Calculations on a single cobalt adatom on Cu(111) whose surface layer is a quarter Pd with PBEsol (remark: not checked against measurements; the added element's arrangement is assumed) yield a hopping diffusion barrier in the easiest direction of 0.151 eV.

With HSE06, we obtain for the N_{O}-Ti_{Hf} complex in ferroelectric orthorhombic hafnium dioxide (charge 0, spin 1/2, on the O site with 3 Hf at a mean 2.10 Å, about C1 symmetry, nucleus: O with 3 Hf at 2.11 to 2.21 Å and 1 Ti at 2.28 Å, 2.68 Å from the atom with the most spin) (remark: this charge is never the stable one; the electron may be partly the host's own) a net p spin on the atom (in its PAW sphere) of 0.030 electrons.

Calculations on the gas-phase ligand exchange RuOF4 + HN(CH3)2 → RuO(N(CH3)2)F3 + HF with PW6B95-D3(BJ)//ωB97X-D3(BJ) (remark: the same calculation in ωB97M-V missed its lab check on activation energies) yield an activation enthalpy at 298 K (from separated reactants, singlet path) of -58.9 kJ/mol.

Calculations on a C atom (bonded to H, C and S, and to Co of the surface; one of 2 alike) of intact adsorbed thiophene on bare Co(0001) slab (θ = 1.19 nm⁻²) with RPBE ΔSCF on r2SCAN+rVV10 geometries (remark: its lab check passed, but had no case like this; at best metastable, as a reacted form is lower) yield a core-level C 1s binding energy (from the Fermi level, calibrated to one measured line) of 284.53 eV.

With optB88-vdW//rev-vdW-DF2, we obtain for bond scission N2O* → NO* + N* on Mo(110) bearing 1.1 coadsorbed toluene per nm² (slab area 1.75 × 10⁻¹⁴ cm² per cell) (remark: the same calculation in rev-vdW-DF2 missed its lab check on clean surfaces' barriers; the clean surface's cell may differ in width; the clean surface's value is doubtful; the top lies below the separated reactants or products) an energy of the transition state less that on the clean surface, both relative to the gas of 0.00 eV.

With HSE06, we obtain for an As_{Ga} center in gallium(III) phosphide (spin-polarized, total moment 0 μB at charge state +2 and 1 μB at charge state +1) (remark: the same atoms are lower as another defect; such values missed their lab check) a relaxation energy (charge +2, from the geometry of charge +1) of 0.24 eV, a Huang Rhys factor (charge +2, from the geometry of charge +1) of 7.5, an effective phonon energy (charge +2, along the +2/+1 configuration coordinate) of 30 meV, a relaxation energy (charge +1, from the geometry of charge +2) of 0.24 eV, a Huang Rhys factor (charge +1, from the geometry of charge +2) of 7.9 and an effective phonon energy (charge +1, along the +2/+1 configuration coordinate) of 30 meV.

Calculations on Cu on Hf's site in HfSiO4 in I41/amd (charge -1, spin 1, about C2v symmetry, nucleus: O with 1 Si at 1.63 Å, 1 Cu at 1.99 Å and 1 Hf at 2.26 Å, 1.99 Å from the atom with the most spin, mean of 2 alike) with HSE06 yield a principal ¹⁷O hyperfine value (smallest in size) of -25.2 MHz, a principal ¹⁷O hyperfine value (middle in size) of -25.5 MHz, a principal ¹⁷O hyperfine value (largest in size) of -54.2 MHz and a core-polarization part of the isotropic ¹⁷O hyperfine coupling of 7.29 MHz.

With LDA, we obtain for a bilayer of GaSe-type Ga2SSe (Se-Ga-Ga-S from the bottom) on GaS in AbbA CaaC stacking (stacking sequence read from the bottom up, capital letters denote anions, lattice-matched by strain) (remark: not checked against measurements) a valence band maximum relative to the vacuum above of -6.079 eV and a conduction band minimum relative to the vacuum above of -4.291 eV.

Calculations on antipolar o-HfO2 (Pbca) with Ce substituted at 12.5% of the cation sites (coherent with the (111) plane of the polar phase at 0% biaxial strain, in its own most stable orientation, one SQS supercell (Hf28Ce4O64)) with HSE06 on r2SCAN+rVV10 geometries (remark: not checked against measurements) yield an energy relative to the polar Pca21 film of -3.3 meV per formula unit.

Calculations on a hexagonal wurtzite Al0.67Sc0.33N(0001) slab between the Ti-terminated (111) surfaces of two TiN electrodes shorted together (8 cation planes thick, ordered alloy with zigzag chains of the rarer cation, rock-salt TiN strained to fit the film, abrupt single-domain model, with Mo in place of the metal of the electrode's first plane at its top interface) with PBEsol on r2SCAN+rVV10 geometries (remark: not checked against measurements; the electrode is strained by up to 5.6%; an electrode reconstructed; such voltages were far off in lab checks, mostly with the wrong sign) yield a built-in voltage (top electron barrier minus bottom, at zero displacement field) of 0.07 V.

Calculations on the band of the bend of OH bonded to three Al (the higher in wavenumber of 2 such; one mode per cell) at the reacting site before the step O-H* + HfCl4 → O-HfCl3* + HCl on a-Al2O3 surface at a coverage of 7.2 OH/nm² (computational cell 1.1 nm² in area) with PBEsol (remark: not checked against measurements; one small patch, and a learned potential made the glass; other bonds also changed, which the equation doesn't show; rough, from few k-points) yield an infrared intensity (per cell, summed over both in-plane directions) of 530 km/mol.

Calculations on the reaction Hf* + 4 F* + 2 H(Me2amd)(g) → HfF2(Me2amd)2(g) + 2 HF(g) (Me2amd = N,N'-dimethylacetamidinate) at the added Hf atom (originally bonded to 6 F) on HfF4(100) surface with one added formula unit of HfF4 (periodic surface cell, 1.52 nm² in area) with RPBE//r2SCAN+rVV10 (remark: r2SCAN+rVV10 missed its lab check on which materials etch) yield an overall reaction energy per atom removed of 1.10 eV.

With rev-vdW-DF2, we obtain for an ordered monolayer of the amine C18H39N (R-NH2 → RNH2*, R = octadecyl) on clean β-Mo2N(001) (3.69 molecules/nm², 2 per cell) (remark: this kind of calculation missed its lab check; r2SCAN+rVV10's magnetism here may be an artefact; such changes were mostly too negative) a change in work function on coating of -2.08 eV.

Calculations on the dissociation CH3* → CH2* + H* on the mixed Al/Rh-terminated RhAl(110) surface precovered with 7.9 CH3 per nm² (slab area 1.01 × 10⁻¹⁴ cm² per cell) with r2SCAN+rVV10//rev-vdW-DF2 (remark: the same calculation in rev-vdW-DF2 missed its lab check on clean surfaces' barriers) yield an activation barrier from the adsorbed reactant of 0.86 eV, a reverse activation barrier from the separately adsorbed products of 0.78 eV and an energy of the transition state less that on the clean surface, both relative to the gas of 0.95 eV.

With r2SCAN, we obtain for an extra Ge atom in amorphous ZrO2 (charge +4, Fermi level at mid-gap, mean over cells' lowest sites) (remark: not checked against measurements; a learned potential made the glass) a solution energy (against bulk Ge) of -0.25 eV and a solution energy (against a free Ge atom) of -4.13 eV.

Calculations on the reaction Si2Cl6* → SiCl2SiCl3* + Cl* on Si-terminated NbSi2(10-12) precovered with 6.5 CH3 per nm² (slab area 1.53 × 10⁻¹⁴ cm² per cell) with harmonic transition-state theory on optB88-vdW//rev-vdW-DF2 (remark: the same calculation in rev-vdW-DF2 missed its lab check on clean surfaces' barriers; the surface itself rearranges; the layer rearranges into a higher form than its reference, and a lower one may exist; may include a further rebuilding of the surface; any barrier to entering the layer is left out; no saddle, and the path may rise further; may be too fast, as any rise to the separated fragments isn't counted) yield a log10 of the reaction probability per collision from the gas (300 °C, if the layer doesn't block it) of -14.1.

Calculations on an In atom (bonded to 5 O; to 4 O without the defect; 3.81 Å from the defect) at an O vacancy (charge +2; the missing O was bonded to 4 In; nearest metals In at 1.8 Å, In at 2.4 Å, In at 2.9 Å, In at 3.0 Å and Zn at 3.2 Å) in amorphous In-Zn oxide (In:Zn = 5:1) with LAK on r2SCAN geometries (remark: such values missed their lab check, which had only other elements; a learned potential made the glass) yield a quadrupole coupling C_Q of ¹¹⁵In of 234 MHz.

With HSE06, we obtain for a F_{Sb} center in Al8SbAs7 in F-43m (alloy with ordered site occupancies) a distance from the F atom to its nearest neighbour, Al (charge +2) of 1.90 Å, a displacement of the F atom from the lattice site (charge +2) of 0.91 Å, a distance from the F atom to its nearest neighbour, Al (charge 0) of 1.87 Å and a displacement of the F atom from the lattice site (charge 0) of 1.28 Å.

With r2SCAN, we obtain for an In atom (bonded to 6 O; 3.18 Å from the defect) at an O vacancy holding one H (charge -1; as H on metal; the missing O was bonded to 2 Ga; nearest metals Ga at 1.4 Å, Ga at 1.7 Å, Ga at 2.6 Å, In at 2.9 Å and In at 3.5 Å) in a-InGaO (In:Ga = 1:2) (remark: not checked against measurements; a learned potential made the glass; metals trap two of the electrons, and in HSE06 such forms are almost never as stable as charge +1; without the cell's charged background, about 0.2 eV higher per unit of positive charge; with the core hole its sign may differ) an initial-state In 1s binding-energy shift (relative to its element's mean in the defect-free film) of -0.65 eV and an initial-state In 1s binding-energy shift (relative to the same atom without the defect) of -0.06 eV.

With r2SCAN, we obtain for a Si_{B} center in niobium diboride in P6/mmm (remark: not checked against measurements; the ideal crystal is unstable in this method) a solution energy (against bulk Si and bulk B) of 3.16 eV.

With HSE06 + transition-state theory with a kT/h prefactor, we obtain for vacant O site near the junction of SiO2 with the (110) surface of Si (0.7 Å into the amorphous SiO2 from interface 1, total charge 0, reaction: Si-Si + H2 → Si-H + H-Si) (remark: one path at one site in one model; may include a change elsewhere in the stack; not checked against measurements) a log10 of the zero-point-corrected forward rate per second (at 125 °C) of -5.8, a log10 of the zero-point-corrected forward rate per second (at 400 °C) of 2.1, a log10 of the zero-point-corrected reverse rate per second (at 125 °C) of -17.3 and a log10 of the zero-point-corrected reverse rate per second (at 400 °C) of -4.8.

With HSE06, we obtain for the Be_{Al}-C_{N} complex in aluminium nitride (charge +1, spin 1/2, about Cs symmetry, nucleus: Al with 3 N at 1.86 to 1.88 Å and 1 C at 1.94 Å, 1.94 Å from the atom with the most spin) (remark: this charge is never the stable one; the isotropic part lacks core polarization) a principal ²⁷Al hyperfine value (smallest in size) of -20.6 MHz, a principal ²⁷Al hyperfine value (middle in size) of -20.7 MHz and a principal ²⁷Al hyperfine value (largest in size) of -22.0 MHz.

With RPBE on r2SCAN geometries, we obtain for Li diffusion by exchange with a vacancy in zirconium monocarbide in Fm-3m (on the Zr sublattice, in a pair with one Zr vacancy) (remark: the same calculation in r2SCAN missed its lab check) an activation energy of diffusion at a fixed vacancy concentration of 1.74 eV.

Calculations on CH3CH(CH3)OH/Ru(0001) precovered with dmbd at a density of 1.3 nm⁻² (1.59 nm² cell, dmbd: 2,3-dimethylbutadiene) with rev-vdW-DF2 (remark: this method missed its lab check on clean surfaces) yield an adsorption energy (negative if bound) of -0.81 eV.

With r2SCAN+rVV10, we obtain for the etch step (*Ge)GeH2Cl + HF(g) → *GeH + GeH2ClF(g) (HF breaking the last Ge-Ge back bond) on Ge(111) with a monolayer of H (one on each outermost Ge atom) (simulation box with 1.25 nm² in-plane area) (remark: its k-points omit Γ, so the gap may be too wide) a highest occupied level of the slab (before the step, relative to vacuum) of -4.93 eV, a lowest unoccupied level of the slab (before the step, relative to vacuum) of -3.44 eV and a highest occupied level of the slab (after the step, with any gaseous product gone, relative to vacuum) of -4.69 eV.

With r2SCAN+rVV10//rev-vdW-DF2, we obtain for SiClI2_ad → SiClI_ad + I_ad on TiSi2(021) (C49 phase, Si termination, axes b > c > a) (remark: the same calculation in rev-vdW-DF2 missed its lab check; the surface itself rearranges; an adsorbate has partly split; further bonds break past the saddle) an activation barrier from the adsorbed reactant of 0.12 eV.

Calculations on the intermediate in the aqueous cleavage of the Si-H bond of SiH(GeH3)(OH)-H (a cluster model of SiGe) by HF2⁻ (3 further explicit waters, etchant at 1 mol/L, associative path; at this point: adduct) with ωB97M-V/SMD//B3LYP-D4 yield a Si-H Wiberg bond order (bond to the leaving group) of 0.90, an intrinsic atomic orbital charge on the central Si of 0.95 e, an intrinsic atomic orbital charge on the leaving H of -0.20 e and a Si-F Wiberg bond order (new bond) of 0.37.

With ωB97X-D3(BJ), we obtain for the transition state of the gas-phase protolysis MoO2(acac)2 + N2H4 → MoO2(NH2NH)(acac) + Hacac (singlet path; Hacac: acetylacetone (enol), acac: acetylacetonate) a Mo-O distance (breaking bond) of 2.31 Å, a Mo-O Mayer bond order (breaking bond) of 0.25, a H-N distance (breaking bond) of 1.65 Å, a H-N Mayer bond order (breaking bond) of 0.19, a Mo-N distance (forming bond) of 2.02 Å and a Mo-N Mayer bond order (forming bond) of 0.97.

Calculations on the C_{O}-Li_{i} complex in alpha-quartz silicon dioxide (overall spin moment 1 μB when the defect charge is +2, 2 μB when it is +1, metastable arrangement when it is +1) with DD-r2SCAN (remark: one charge is never the lowest (negative U); the pair isn't bound at some charges) yield a transition level above valence band (+2/+1) of 5.32 eV and a transition level below conduction band (+2/+1) of 5.26 eV.

Calculations on the band of the Al-O stretch of O bonded to Al, Ga and In (mixed with the In-O stretch of O bonded to Al, Ga and In; one mode per cell) at the reacting site before the step O-AlMe(OiPr)* + H2O → O-Al(OH)(OiPr)* + CH4 (earlier: AlMe2(OiPr) monomer binds at O-H and loses Me as CH4) on a-InGaZnO4 surface at a coverage of 6.9 OH/nm² (computational cell 1.2 nm² in area) with r2SCAN+rVV10 (remark: one small patch, and a learned potential made the glass) yield a mean length of the stretching bonds of 1.784 Å, a Cartesian force constant between the bond's two atoms (along the bond) of 12.6 eV/Å² and a share of the named motion in the band of 45 %.

Calculations on Cl at the Σ11 (113) symmetric tilt grain boundary about [1-10] in bcc W (1.00 nm² per solute atom) with PBEsol (remark: only its sign in r2SCAN was checked against measurements) yield a Rice-Wang change in the work of separation per solute atom (negative if embrittling) (solute left where the cleavage finds it) of -4.21 eV.

Calculations on Cu on Cd's site in Mg3CdTe4 in P-43m (an ordered alloy) with HSE06 (remark: spin-orbit coupling matters here, and is left out; less sure for a partly filled d or f shell; a charge may not be stable; the host's gap may be too narrow; this method missed its lab check) yield a transition level above valence band (+1/0) of 0.01 eV and a transition level below conduction band (+1/0) of 2.74 eV.